First-principles data

## amorphous Si69B31 oxynitride with 15% N
r2SCAN meta-GGA results
remark: a learned potential made the glass
zero-frequency dielectric constant: 3.83

## a-Si₃₃.₂B₈.₃O₁₇.₅N₄₀.₉
r²SCAN with HSE06's shift results
remark: a learned potential made the glass
calculated Tauc bandgap E_g: 4.62 eV
n (λ = 633 nm): 1.880

## amorphous H42B23N23C12 at 2.002 g/cm³
r²SCAN with HSE06's shift results
remark: a learned potential made the glass; this method failed a lab check: refractive index
n (λ = 633 nm): 2.043

## a-C-B-N (22 at.% B and 13 at.% N, balance C, mass density 2.769 g cm⁻³)
r²SCAN+rVV10 results
remark: a learned potential made the glass
modulus of elasticity in tension: 446 GPa
mean coordination number ⟨r⟩: 3.45
bond length averaged over all bonds: 1.517 Å
ΔE_f: 0.250 eV/atom
pressure P: 5.2 GPa

## a-Si₂₇.₉B₅.₁Al₃.₁Y₃.₁O₃₆.₄N₂₄.₃
r2SCAN meta-GGA results
remark: a learned potential made the glass
zero-frequency dielectric constant: 6.61

## a-Mg₂₁.₇Si₂₁.₇O₃₉.₆N₁₇
r²SCAN+rVV10 results
remark: a learned potential made the glass
ρ: 2.828 g cm⁻³
modulus of elasticity in tension: 129 GPa
avg. CN of cations: 4.37
bond length averaged over all bonds: 1.883 Å
ΔE_f: -2.41 eV/atom

## amorphous Zn55Ga34Hf11 oxide
r²SCAN with HSE06's shift results
remark: a learned potential made the glass
n (λ = 633 nm): 1.970

## a-(Hf₀.₆₁Ti₀.₃₉)O₂
r2SCAN meta-GGA results
remark: a learned potential made the glass
zero-frequency dielectric constant: 22.8

## a-S-Ge-Se (35 at.% Ge and 26 at.% Se, balance S)
r²SCAN with HSE06's shift results
remark: a learned potential made the glass
n (λ = 1550 nm): 2.250

## amorphous Zn64In36 oxide
r2SCAN meta-GGA results
remark: a learned potential made the glass
zero-frequency dielectric constant: 13.8

## a-Si:H (35 at.% H, mass density 2.253 g cm⁻³)
r²SCAN+rVV10 results
remark: a learned potential made the glass
modulus of elasticity in tension: 93.4 GPa
mean coordination number ⟨r⟩: 4.01
bond length averaged over all bonds: 2.310 Å
ΔE_f: 0.240 eV/atom
pressure P: 7.3 GPa

## SiO1.455N0.364 glass
r2SCAN meta-GGA results
remark: a learned potential made the glass
zero-frequency dielectric constant: 4.72

## amorphous tin aluminum silicon indium oxide (Sn₀.₄₄Al₀.₃Si₀.₁₄In₀.₁₂O₁.₇₉)
r2SCAN meta-GGA results
remark: a learned potential made the glass
zero-frequency dielectric constant: 12.4

## a-Se-Si-Ge (39 at.% Si and 21 at.% Ge, balance Se)
r²SCAN with HSE06's shift results
remark: a learned potential made the glass; this method failed a lab check: Tauc gap, between like materials
calculated Tauc bandgap E_g: 1.32 eV

## a-Se-As (23 at.% As, balance Se)
r²SCAN+rVV10 results
remark: a learned potential made the glass
ρ: 4.329 g cm⁻³
modulus of elasticity in tension: 13.1 GPa
mean coordination number ⟨r⟩: 2.23
bond length averaged over all bonds: 2.401 Å
ΔE_f: 0.0155 eV/atom

## a-Ge-S-Se (36 at.% S and 24 at.% Se, balance Ge)
r²SCAN with HSE06's shift results
remark: a learned potential made the glass; this method failed a lab check: Tauc gap, between like materials
calculated Tauc bandgap E_g: 1.35 eV

## amorphous silicon potassium boron phosphorus oxide (Si₀.₅₂K₀.₃B₀.₁P₀.₀₈O₁.₅₄)
r²SCAN+rVV10 results
remark: a learned potential made the glass
ρ: 2.289 g cm⁻³
modulus of elasticity in tension: 35.5 GPa
avg. CN of cations: 4.78
bond length averaged over all bonds: 2.139 Å
ΔE_f: -2.74 eV/atom

## a-C:H (20 at.% H, mass density 2.431 g cm⁻³)
r²SCAN+rVV10 results
remark: a learned potential made the glass
modulus of elasticity in tension: 325 GPa
mean coordination number ⟨r⟩: 3.36
bond length averaged over all bonds: 1.474 Å
ΔE_f: 0.400 eV/atom
pressure P: 11 GPa

## amorphous Ge16S84
r²SCAN+D3 results
remark: a learned potential made the glass
formation energy E_f: -0.0974 eV/atom

## amorphous Si64N36 at 2.604 g/cm³
r²SCAN+rVV10 results
remark: a learned potential made the glass
modulus of elasticity in tension: 169 GPa
mean coordination number ⟨r⟩: 3.61
bond length averaged over all bonds: 2.002 Å
ΔE_f: -0.511 eV/atom
pressure P: -2.6 GPa

## amorphous Ta50Nb25Ti25 oxide
r²SCAN with HSE06's shift results
remark: a learned potential made the glass
calculated Tauc bandgap E_g: 4.34 eV
n (λ = 633 nm): 2.177

## a-Si₃₄.₉La₅.₇O₂₁.₄N₃₈
r2SCAN meta-GGA results
remark: a learned potential made the glass
zero-frequency dielectric constant: 10.5

## amorphous Si91Al9 oxynitride with 22% N
r²SCAN+rVV10 results
remark: a learned potential made the glass
ρ: 2.456 g cm⁻³
modulus of elasticity in tension: 99.9 GPa
avg. CN of cations: 3.97
bond length averaged over all bonds: 1.663 Å
ΔE_f: -2.45 eV/atom

## a-Ca-Zr-La-N (20 at.% Zr, 5 at.% La and 5 at.% N, balance Ca)
r2SCAN meta-GGA results
remark: a learned potential made the glass
ρ: 2.427 g cm⁻³
mean coordination number ⟨r⟩: 12.0
bond length averaged over all bonds: 3.710 Å
ΔE_f: 0.0101 eV/atom

## Co-B-Al metallic glass (15 at.% B and 12 at.% Al, balance Co)
r2SCAN meta-GGA results
remark: a learned potential made the glass
ρ: 7.644 g cm⁻³
mean coordination number ⟨r⟩: 12.2
bond length averaged over all bonds: 2.454 Å
ΔE_f: -0.0220 eV/atom

## a-Zr-N-Pd-Ti (25 at.% N, 18 at.% Pd and 9 at.% Ti, balance Zr)
r2SCAN meta-GGA results
remark: a learned potential made the glass
ρ: 7.129 g cm⁻³
mean coordination number ⟨r⟩: 10.6
bond length averaged over all bonds: 2.856 Å
ΔE_f: -1.01 eV/atom

## amorphous Sb35Ge15Se50
r²SCAN with HSE06's shift results
remark: a learned potential made the glass; this method failed a lab check: Tauc gap, between like materials
calculated Tauc bandgap E_g: 0.884 eV

## amorphous zinc silicon tungsten germanium oxide (Zn₀.₅Si₀.₂₅W₀.₂Ge₀.₀₅O₁.₇)
r²SCAN+rVV10 results
remark: a learned potential made the glass
ρ: 4.866 g cm⁻³
modulus of elasticity in tension: 58.9 GPa
avg. CN of cations: 4.35
bond length averaged over all bonds: 1.855 Å
ΔE_f: -2.17 eV/atom

## a-Si₃₀.₆B₈.₁O₃₆.₇N₂₄.₅
r2SCAN meta-GGA results
remark: a learned potential made the glass
zero-frequency dielectric constant: 5.64

## amorphous Ge30As26Te39Se5
r²SCAN with HSE06's shift results
remark: a learned potential made the glass
n (λ = 1550 nm): 4.470

## amorphous titanium hafnium zirconium aluminum oxide (Ti₀.₄₆Hf₀.₂₅Zr₀.₂₄Al₀.₀₅O₁.₉₇₅)
r2SCAN meta-GGA results
remark: a learned potential made the glass
zero-frequency dielectric constant: 24.0

## Fe-B-Co metallic glass (25 at.% B and 20 at.% Co, balance Fe)
r2SCAN meta-GGA results
remark: a learned potential made the glass
ρ: 7.491 g cm⁻³
mean coordination number ⟨r⟩: 12.2
bond length averaged over all bonds: 2.435 Å
ΔE_f: -0.00873 eV/atom